DFT results

Pt12Pd3Ga [P4/mmm], neutral Pd vacancy (site 1 of 2), 32-atom cell, from the pure elements
functional: r2SCAN
formation energy: 0.72 eV

L10 NiCo(110) surface, 8.6 Å slab
functional: PBEsol
mean distance to the nearest neighbour: 2.389 Å
distance between the film's outermost nuclei: 6.783 Å
shortest distance between two atoms: 2.371 Å

hexagonal perovskite Ta₄Ba₅O₁₅, Gd dopant on a Ba site (site 1 of 3), 1 of 5 replaced
functional: r2SCAN
remark: doubtful
net spin moment of the cell: 6.75 μB
largest spin moment on one atom: 6.851 μB

Ni₃Mn(100) surface [I4/mmm], 3.5 Å slab
functional: PBEsol
remark: not the ground state
calculated band gap: 0.00 eV
lab value: bulk Ni3Mn (ordered fcc, Pm-3m): band gap = 0 eV (metallic, no gap)

Sn₂Au₂Sr [P1̄]
functional: r2SCAN
density of states within about 0.4 eV of the Fermi level: 0.374 states/eV per atom

L12 Ni₃Pt [Pm3̄m], Ga dopant on a Ni site, 1 of 24 replaced
functional: SCAN+rVV10
remark: doubtful: it includes the strain energy of another functional's geometry
substitution energy: -1.09 eV

Pd [R-3m], (0001) surface, 4.5 Å film
functional: rVV10
work function: 5.48 eV
lab value: Pd (phase not stated): work function = 5.2 eV (approximate, in vacuum)

Ni₂PtSi₄(112̄0) surface [R3̄m], 9.2 Å slab
functional: SCAN+rVV10
remark: doubtful
density of states within about 0.2 eV of the Fermi level: 0.259 states/eV per atom

InCu₄Dy [F4̄3m], Zn dopant on an In site, 1 of 4 replaced
functional: PBEsol
lattice constant a: 7.095 Å
mean distance from the doped site to its 16 nearest neighbours: 2.943 Å
change in volume per atom: -1.419 %

Al₄Ru₅Ti [P4/mmm], neutral Ru vacancy (site 1 of 3), 40 atoms per supercell
functional: r2SCAN
mean outward shift of the defect site's first shell of neighbours: 0.007 Å
largest shift of a host atom: 0.025 Å

SrAuN [P4/nmm]
functional: SevenNet-0 (machine-learned potential)
volume: 19.4 Å³/atom

Sn₂Ga₁₉P₁₅Sb₆ [Cm], near pair
functional: r²SCAN+rVV10
calculated gap between filled and empty levels: 0.000 eV